DFT results

According to LDA, ScSb3Se4Te2 (R3m) (+0.5% (0001) biaxial strain) has a volume of 26.9 Å³/atom.

According to PBEsol, Fe2PtNi9 (P4/mmm) has a volume of 11.0 Å³/atom.